Simulation summary

Calculations on Ba4As2O [I4/mmm] (on the lattice of Sr4As2O) with PBE (remark: doubtful: the gap is so narrow that the bands may be inverted) yield a hole eff. mass (directional harmonic avg.) of 0.117 mₑ.
With r2SCAN+rVV10, we obtain for InGa3Te2Se2 [P3m1] a hole eff. mass (directional harmonic avg.) of 0.181 mₑ.
Calculations on β-NaFeO2-type zinc germanium nitride with revPBE yield a hole eff. mass (directional harmonic avg.) of 0.484 mₑ.
With PBE+D3(BJ), we obtain for orthorhombic silica (SiO₂) [Pna2₁] ((001) plane strained biaxially by +1.5%) (remark: doubtful) a hole eff. mass (directional harmonic avg.) of 2.041 mₑ.
With PBEsol, we obtain for β-InGaO₃ ((001) plane strained biaxially by +1.5%) (remark: doubtful) a hole eff. mass (directional harmonic avg.) of 1.886 mₑ.
Calculations on orthorhombic ordered Sn₀.₅Si₀.₅O₂ [Pnc2] with PBE yield a hole eff. mass (directional harmonic avg.) of 1.856 mₑ, an isotropic shear modulus μ (Hill approximation) of 41.93 GPa, a Young's modulus (Voigt–Reuss–Hill average) of 111.0 GPa, a Hill-averaged Poisson ratio of 0.323 and a vL (polycrystal) of 5.338 km/s.
Calculations on tetragonal Cs₃ZnBr₅ [I4/mcm] with r²SCAN (remark: doubtful) yield a hole eff. mass (directional harmonic avg.) of 2.180 mₑ.
Calculations on smithsonite (zinc carbonate) [R-3c] with PBE yield a hole eff. mass (directional harmonic avg.) of 1.760 mₑ.
With PBEsol, we obtain for monoclinic ordered In₀.₅GaAl₀.₅S₃ [Cm] (remark: doubtful) a hole eff. mass (directional harmonic avg.) of 0.978 mₑ.
With GFN1-xTB (tight binding), we obtain for monoclinic ordered Ge₀.₂₅Si₀.₇₅ [Cm] (under uniaxial strain of +1% in the [100] direction, other dimensions fixed) a hole eff. mass (directional harmonic avg.) of 0.256 mₑ, a strain energy of 1.025 meV atom⁻¹ and a stress along the uniaxial loading direction (positive for tension) of 1.425 GPa.
Calculations on trigonal MgZn₂O₃ [P3m1] ((0001) plane strained biaxially by +1.5%) with PBE yield a hole eff. mass (directional harmonic avg.) of 0.819 mₑ, a strain energy of 3.423 meV atom⁻¹ and a mean in-plane stress σ∥ (positive = tensile) of 2.921 GPa.
Calculations on trigonal ordered WSe₀.₂₅Te₁.₇₅ [P3m1] (-2% uniaxial strain parallel to [1-100]) with rev-vdW-DF2 (remark: doubtful) yield a hole eff. mass (directional harmonic avg.) of 0.631 mₑ.
Calculations on trigonal BaCa₂Sb₂ [P-3m1] with LDA yield a hole eff. mass (directional harmonic avg.) of 0.495 mₑ, an isotropic shear modulus μ (Hill approximation) of 18.41 GPa, a Young's modulus (Voigt–Reuss–Hill average) of 46.95 GPa, a C11 of 59.78 GPa and a C12 of 27.90 GPa.
With r²SCAN, we obtain for trigonal Lu₂YSc₃O₉ [P3m1] ((0001) plane strained biaxially by -3%) a hole eff. mass (directional harmonic avg.) of 0.985 mₑ, a strain energy of 22.90 meV atom⁻¹ and a mean in-plane stress σ∥ (positive = tensile) of -10.04 GPa.
Calculations on a 2D sheet of MoSTe (uniaxial strain of +2% parallel to the shortest primitive vector, no Poisson relaxation) with r²SCAN yield a hole eff. mass (directional harmonic avg.) of 2.527 mₑ, a strain energy of 4.218 meV atom⁻¹ and a σ2D (uniaxial, tensile positive) of 2.022 N/m.
With LDA, we obtain for InSi2VO8 [I-4m2] a hole eff. mass (directional harmonic avg.) of 2.046 mₑ.